Q: What does transition-state theory on optB88-vdW//r²SCAN+rVV10 give for the reaction O-H* + Ru(EtCp)(NC4H4) → O-Ru(EtCp)* + pyrrole (Ru(EtCp)(NC4H4) = (ethylcyclopentadienyl)(pyrrolyl)ruthenium) at a full inhibitor layer of acetic acid (bound by AcOH + OH* → C2H3O2* + H2O; 0.7 per nm²) on methylated a-SiO2 (SiOCH model) with 2.8 Si-CH3 and 1.4 OH per nm² (1.45 nm² surface unit cell, gas-phase pressure of 10 Pa) (remark: not checked against measurements; no saddle was found; one patch of a glass that a learned potential made; the products lie above the transition state; the slab may have a lower form; with estimated vibrations)?
A: The log10 of the net rate per site in s⁻¹, ignoring competing reactions (150 °C) is -9.6, the log10 of the net rate per site in s⁻¹, ignoring competing reactions (250 °C) is -7.1 and the log10 of the net rate per site in s⁻¹, ignoring competing reactions (350 °C) is -5.4.

Task: estimate the r²SCAN result for an O atom (bonded to 1 In, 1 Ga and 1 Zn; 2.70 Å from the defect) at interstitial H (charge -1; as H on metal; nearest metals Zn at 1.7 Å, In at 1.8 Å, Zn at 2.9 Å, Ga at 3.2 Å and In at 3.4 Å) in amorphous InGaZnO4 (cooled at 270 K/ps) (remark: such values missed their lab check; a learned potential made the glass; usually not the lowest form at this charge; includes a lasting rearrangement of the glass).
Answer: quadrupole coupling C_Q of ¹⁷O 5.98 MHz and field-gradient asymmetry η 0.23

Task: estimate the r²SCAN+rVV10 result for wurtzite-structure AlN with 8.33% of its cation sites occupied by Lu (zero external stress, single Al44Lu4N48 SQS cell, concerted ferroelectric switching via layered hexagonal geometry).
Answer: mean travel of the anions relative to the cations 1.161 Å and effective charge of an anion over its travel -2.98 e

Q: What does r²SCAN give for V_Pt-V_Al divacancy in cubic PtAl2 in Fm-3m (remark: this method missed its lab check on diffusion in compounds)?
A: The migration barrier is 1.21 eV and the activation energy of diffusion, formation plus migration (stoichiometric crystal at 300 °C) is 4.71 eV.

Q: What does HSE06 ΔSCF on r²SCAN+rVV10 geometries give for a surface Al atom (bonded to 5 O, and to F of the adsorbate; 1.9 Å below the adsorbate-free surface's top heavy atom) beside intact adsorbed HfF4 on OH-terminated amorphous Al2O3 (7.2 OH nm⁻²) (adsorbate coverage of 0.90 per nm²) (remark: its lab check passed, but had no case like this; one small patch, and a learned potential made the glass; the surface is metastable, as it has a lower form; a bond of the surface opens)?
A: The core-level Al 2p3/2 binding-energy shift (relative to the substrate's own line) is 0.68 eV.

Task: estimate the ωB97M-V/SMD//B3LYP-D4 result for Si-O bond breaking by HCl(aq) in SiO2 modeled as a Si(OSiH3)3-OH cluster (3 additional explicit water molecules, 1 M preassociated etchant, direct pathway without adduct formation) (remark: this method missed its lab check).
Answer: gas-phase electronic part of the Gibbs energy barrier at 25 °C -61.8 kJ/mol, continuum solvation part of the Gibbs energy barrier at 25 °C 84.3 kJ/mol, zero-point part of the Gibbs energy barrier at 25 °C 4.8 kJ/mol, thermal enthalpy part of the Gibbs energy barrier at 25 °C 6.1 kJ/mol and entropic (-TΔS) part of the Gibbs energy barrier at 25 °C 43.8 kJ/mol

Q: What does HSE give for amorphous Ga–Zn mixed oxide, Ga:Zn = 2:1 in at.% (remark: a learned potential made the glass)?
A: The share of the lowest empty state on Ga is 31 %, the share of the lowest empty state on Zn is 17 % and the share of the lowest empty state on O is 51 %.

Task: estimate the RPBE result for the Σ5 (310)[001] symmetric tilt grain boundary in rock-salt HfN (remark: not checked against measurements; a lower structure may exist).
Answer: grain boundary energy 1.474 J/m²

Q: What does LC-ωPBE-D3(BJ)/SMD//B3LYP-D4 give for the aqueous cleavage of the Si-Si bond of SiH-Si under the dimer of a nine-atom cage cut from Si(100) and capped with H (a cluster model of silicon) by water (microsolvated by 3 additional waters, in pure water, direct adduct-free channel) (remark: this method missed its lab check)?
A: The Gibbs energy barrier at 25 °C (largest rise from the reactants or any minimum reached first) is 140.7 kJ/mol and the log10 of the Eyring rate per bond in s⁻¹ (25 °C, in pure water) is -11.9.

Task: estimate the r²SCAN+rVV10 result for one Al atom on free-standing pristine monolayer 1H-WSe2, at 2% biaxial tension (at the saddle point for penetration through the sheet) (remark: the saddle is unconfirmed).
Answer: distance from the sheet's mid-plane 1.75 Å, Bader charge of Al 1.90 e, Hirshfeld moment of Al 0.19 μB, net spin moment 1 μB, shortest Al-Se distance 2.23 Å and shortest Al-W distance 2.51 Å

Task: estimate the binary-encounter-Bethe (BEB) theory on Hartree-Fock orbitals with an ωB97M-V threshold result for gaseous MoBr2(CO)3 (name: dibromotricarbonylmolybdenum) (remark: not checked against measurements; Hartree-Fock's electronic state may differ from DFT's; a ground state's spin is unsure).
Answer: total electron-impact ionization cross section at 10 eV 0.226 Å², total electron-impact ionization cross section at 12 eV 0.932 Å², total electron-impact ionization cross section at 15 eV 3.27 Å², total electron-impact ionization cross section at 20 eV 6.96 Å², total electron-impact ionization cross section at 30 eV 12.9 Å² and total electron-impact ionization cross section at 50 eV 17.9 Å²

Task: estimate the HSE06-D3(BJ)//r²SCAN+rVV10 result for the reaction Mg* + 2 CH3OH(g) → Mg vacancy holding 2 H + Mg(OCH3)2(g) at a top Mg atom (originally bonded to 5 O) on bare MgO(100) (1.41 nm² cell) (remark: r2SCAN+rVV10 missed its lab check on which materials etch).
Answer: overall reaction energy per atom removed 3.11 eV

Q: What does r²SCAN+rVV10 on r²SCAN geometries give for an extra Al atom in hydrogenated amorphous silicon carbide (SiC:H) with 42% H (charge 0, mean over cells' lowest sites) (remark: not checked against measurements; the glass is a bond-switching model)?
A: The solution energy (against bulk Al) is 1.22 eV and the solution energy (against a free Al atom) is -2.51 eV.

Task: estimate the ωB97M-V//ωB97X-D3(BJ) result for the gas-phase dissociative ionization e⁻ + MgH(NEtMe) → Mg(NEtMe)⁺ (rearranged) + H + 2 e⁻ (remark: not checked against measurements).
Answer: thermochemical threshold energy at 0 K 9.63 eV

Task: estimate the ωB97M(2)//PBE0-D3(BJ) result for the gas-phase reaction ZrCl3(NEt2) → ZrHCl3 + EtN=CHMe (remark: not checked against measurements).
Answer: reaction enthalpy at 298 K 221.8 kJ/mol

Task: estimate the scalar-relativistic Hartree-Fock result for an isolated He⁰–Ar⁰ atom pair (state: lowest found, energy reference: free atoms) (remark: the same calculation in r2SCAN missed its lab check on noble gases' repulsion below 80 eV).
Answer: interaction energy (0.25 Å apart) 625.3 eV, interaction energy (0.3 Å apart) 442.7 eV, interaction energy (0.35 Å apart) 319.6 eV, interaction energy (0.4 Å apart) 233.8 eV, interaction energy (0.45 Å apart) 173.4 eV and interaction energy (0.5 Å apart) 130.5 eV